Computed values

Co4GeSi3 (space group R3, no. 146), at 3 GPa / r2SCAN / a-axis length: 6.228 Å / lattice parameter c: 7.681 Å / mass density: 7.582 g/cm³ / nearest-neighbor distance averaged over all atoms: 2.303 Å / minimum distance from Co to its nearest neighbors: 2.292 Å / longest Co–X distance (X = first-shell neighbor): 2.748 Å
TaNb (space group P4/nmm, no. 129), P4/nmm order with 50% unlike pairs / PBE / a-axis length: 3.309 Å / lattice parameter c: 13.28 Å / mass density: 12.51 g/cm³ / nearest-neighbor distance averaged over all atoms: 2.864 Å
Zr2W3Ti3Si8 (space group Pmm2, no. 25), +0.5% uniaxial strain along [001] / PBE / a-axis length: 3.131 Å / b lattice parameter: 8.061 Å / lattice parameter c: 10.04 Å / mass density: 7.221 g/cm³ / nearest-neighbor distance averaged over all atoms: 2.624 Å / minimum distance from Si to its nearest neighbors: 2.595 Å
CaZn2 (space group P6/mmm, no. 191), -1% biaxial strain in the (0001) plane / r2SCAN / a-axis length: 4.393 Å / lattice parameter c: 3.855 Å / mass density: 4.403 g/cm³ / nearest-neighbor distance averaged over all atoms: 2.753 Å / minimum distance from Zn to its nearest neighbors: 2.537 Å / longest Zn–X distance (X = first-shell neighbor): 2.537 Å